Simulation summary

* C-type gallium metaphosphate in No. 9: r2SCAN meta-GGA mean atomic volume 11.8 Å^3/atom
* Sn2NiBa in No. 63: r2SCAN meta-GGA mean atomic volume 26.2 Å^3/atom
* Bi2AsSe in No. 166: r2SCAN+rVV10 mean atomic volume 27.1 Å^3/atom
* Zr5AsP4 in No. 71: r2SCAN meta-GGA mean atomic volume 18.9 Å^3/atom